Crystal	Space group	Theory	Result
MoRh2Ti3	P4/mmm, no. 123	DFT-PBEsol	elastic constant C33 340.3 GPa; elastic constant C44 53.74 GPa; Poisson's ratio (Hill average) 0.365; longitudinal speed of sound in a polycrystal 5.788 km/s; transverse speed of sound in a polycrystal 2.672 km/s; elastic Debye temperature 365.7 K
MoNiP2Sr	I-4m2, no. 119	DFT-r2SCAN	elastic constant C33 103.8 GPa; elastic constant C44 25.47 GPa; Poisson's ratio (Hill average) 0.290; longitudinal speed of sound in a polycrystal 5.132 km/s; transverse speed of sound in a polycrystal 2.790 km/s; elastic Debye temperature 349.8 K
MgSeO4 (magnesium selenate)	I-4, no. 82	DFT-PBEsol	elastic constant C33 17.15 GPa; elastic constant C44 5.92 GPa; Poisson's ratio (Hill average) 0.272; longitudinal speed of sound in a polycrystal 2.937 km/s; transverse speed of sound in a polycrystal 1.643 km/s; elastic Debye temperature 205.0 K
Ga3V5	I-4m2, no. 119	DFT-PBEsol	elastic constant C33 248.4 GPa; elastic constant C44 79.78 GPa; Poisson's ratio (Hill average) 0.350
MoNbO4	I-4m2, no. 119	DFT-PBEsol	elastic constant C33 296.3 GPa; elastic constant C44 49.36 GPa; Poisson's ratio (Hill average) 0.275; longitudinal speed of sound in a polycrystal 7.480 km/s; transverse speed of sound in a polycrystal 4.167 km/s; elastic Debye temperature 619.5 K
Mg4PtCu	I422	DFT-PBEsol	elastic constant C33 139.4 GPa; elastic constant C44 35.07 GPa; Poisson's ratio (Hill average) 0.319
Au6InSb	P-6m2, no. 187	DFT-PBEsol	elastic constant C33 166.1 GPa; elastic constant C44 24.24 GPa; highest zone-centre vibration of the computed cell 142.9 cm⁻¹; Poisson's ratio (Hill average) 0.460; longitudinal speed of sound in a polycrystal 3.021 km/s; transverse speed of sound in a polycrystal 0.827 km/s
Y4InSe2S	I4/mmm	DFT-r2SCAN	elastic constant C33 181.8 GPa; elastic constant C44 30.34 GPa; energy of mixing from Y4InSe3 and Y4InS3 in the I4/mmm structure 3.191 meV/atom; Poisson's ratio (Hill average) 0.248; longitudinal speed of sound in a polycrystal 4.912 km/s; transverse speed of sound in a polycrystal 2.842 km/s
AgAu2CaZn2	P-3m1, no. 164	DFT-PBEsol	elastic constant C33 67.99 GPa; elastic constant C44 28.77 GPa; Poisson's ratio (Hill average) 0.329; longitudinal speed of sound in a polycrystal 3.370 km/s; transverse speed of sound in a polycrystal 1.700 km/s; elastic Debye temperature 214.7 K
Mg2BiN	R-3m	DFT-PBEsol	elastic constant C33 131.1 GPa; elastic constant C44 13.91 GPa; Poisson's ratio (Hill average) 0.285
ScTi4Rh5	P4/mmm	DFT-PBEsol	elastic constant C33 254.7 GPa; elastic constant C44 60.23 GPa; Poisson's ratio (Hill average) 0.367; longitudinal speed of sound in a polycrystal 5.615 km/s; transverse speed of sound in a polycrystal 2.571 km/s; elastic Debye temperature 351.2 K
GeHf3Si2Ti3	P-62m, no. 189	DFT-PBEsol	elastic constant C33 207.8 GPa; elastic constant C44 113.9 GPa; Poisson's ratio (Hill average) 0.247; longitudinal speed of sound in a polycrystal 5.580 km/s; transverse speed of sound in a polycrystal 3.236 km/s; elastic Debye temperature 416.4 K
AgCa2NRh	P4/mmm, no. 123	DFT-r2SCAN	elastic constant C33 318.7 GPa; elastic constant C44 31.48 GPa; Poisson's ratio (Hill average) 0.276; longitudinal speed of sound in a polycrystal 5.119 km/s; transverse speed of sound in a polycrystal 2.847 km/s; elastic Debye temperature 352.9 K
Pd5SnTe2	I4/mmm, no. 139	rVV10	elastic constant C33 64.97 GPa; elastic constant C44 34.53 GPa; Poisson's ratio (Hill average) 0.257
Ge4PdPt2	R-3m, no. 166	DFT-PBEsol	elastic constant C33 270.7 GPa; elastic constant C44 31.88 GPa; Poisson's ratio (Hill average) 0.394; longitudinal speed of sound in a polycrystal 4.130 km/s; transverse speed of sound in a polycrystal 1.726 km/s; elastic Debye temperature 224.4 K
CaNi4Sb2	I4/mcm	DFT-PBEsol	elastic constant C33 249.4 GPa; elastic constant C44 44.94 GPa; Poisson's ratio (Hill average) 0.375; longitudinal speed of sound in a polycrystal 4.756 km/s; transverse speed of sound in a polycrystal 2.126 km/s; elastic Debye temperature 283.8 K
Ni5AlSe2	I4/mmm	rVV10	elastic constant C33 65.68 GPa; elastic constant C44 20.22 GPa; Poisson's ratio (Hill average) 0.265
Co2Ge2Pd	P4/mbm, no. 127	DFT-PBEsol	elastic constant C33 342.6 GPa; elastic constant C44 59.35 GPa; Poisson's ratio (Hill average) 0.337; longitudinal speed of sound in a polycrystal 5.501 km/s; transverse speed of sound in a polycrystal 2.725 km/s; elastic Debye temperature 392.3 K
Ag2RhZn5	I4/mmm, no. 139	DFT-PBEsol	elastic constant C33 158.4 GPa; elastic constant C44 79.12 GPa; Poisson's ratio (Hill average) 0.339; longitudinal speed of sound in a polycrystal 4.546 km/s; transverse speed of sound in a polycrystal 2.243 km/s; elastic Debye temperature 309.3 K
Hf4S3Se4Te	P3m1, no. 156	rVV10	elastic constant C33 42.56 GPa; elastic constant C44 10.41 GPa; Poisson's ratio (Hill average) 0.240
Co4CuSc5	P4/mmm, no. 123	DFT-PBEsol	elastic constant C33 193.6 GPa; elastic constant C44 54.89 GPa; Poisson's ratio (Hill average) 0.305; longitudinal speed of sound in a polycrystal 5.783 km/s; transverse speed of sound in a polycrystal 3.060 km/s; elastic Debye temperature 413.8 K
Al5CoRu4	P4/mmm, no. 123	DFT-PBEsol	elastic constant C33 336.0 GPa; elastic constant C44 132.2 GPa; Poisson's ratio (Hill average) 0.275; longitudinal speed of sound in a polycrystal 6.855 km/s; transverse speed of sound in a polycrystal 3.819 km/s; elastic Debye temperature 540.6 K
CaHfIr	P4/nmm, no. 129	DFT-PBEsol	elastic constant C33 81.57 GPa; elastic constant C44 11.41 GPa; Poisson's ratio (Hill average) 0.380; longitudinal speed of sound in a polycrystal 3.257 km/s; transverse speed of sound in a polycrystal 1.432 km/s; elastic Debye temperature 167.3 K
Ge2TaTi2	P4/mbm, no. 127	DFT-r2SCAN	elastic constant C33 214.7 GPa; elastic constant C44 111.1 GPa; Poisson's ratio (Hill average) 0.249; longitudinal speed of sound in a polycrystal 5.800 km/s; transverse speed of sound in a polycrystal 3.354 km/s; elastic Debye temperature 439.7 K
ordered Sc0.625In0.375N	P4mm, no. 99	DFT-PBEsol	elastic constant C33 333.2 GPa; elastic constant C44 139.8 GPa; Poisson's ratio (Hill average) 0.230
Ge2Ni3Pt	P4mm, no. 99	DFT-HSE06	elastic constant C33 340.8 GPa; elastic constant C44 41.40 GPa; Poisson's ratio (Hill average) 0.376
Al2Mg6Sr	P4/mmm, no. 123	DFT-PBEsol	elastic constant C33 49.71 GPa; elastic constant C44 30.82 GPa; Poisson's ratio (Hill average) 0.271; longitudinal speed of sound in a polycrystal 5.560 km/s; transverse speed of sound in a polycrystal 3.114 km/s; elastic Debye temperature 357.8 K
V3Mo5	P4/mmm	DFT-PBEsol	elastic constant C33 456.6 GPa; elastic constant C44 78.69 GPa; Poisson's ratio (Hill average) 0.320
Ru5SiTi4	P4/mmm, no. 123	DFT-PBEsol	elastic constant C33 463.7 GPa; elastic constant C44 95.00 GPa; Poisson's ratio (Hill average) 0.291; longitudinal speed of sound in a polycrystal 6.786 km/s; transverse speed of sound in a polycrystal 3.687 km/s; elastic Debye temperature 511.1 K
Ir5MgW4	P4/mmm, no. 123	DFT-PBEsol	elastic constant C33 400.1 GPa; elastic constant C44 197.1 GPa; Poisson's ratio (Hill average) 0.259; longitudinal speed of sound in a polycrystal 5.111 km/s; transverse speed of sound in a polycrystal 2.916 km/s; elastic Debye temperature 393.4 K
GaS3Se4Y8	R-3m, no. 166	DFT-PBEsol	elastic constant C33 128.8 GPa; elastic constant C44 72.25 GPa; Poisson's ratio (Hill average) 0.256
AgCuIn2Ni2	P3m1, no. 156	DFT-PBEsol	elastic constant C33 197.7 GPa; elastic constant C44 26.57 GPa; Poisson's ratio (Hill average) 0.418; longitudinal speed of sound in a polycrystal 4.114 km/s; transverse speed of sound in a polycrystal 1.544 km/s; elastic Debye temperature 212.3 K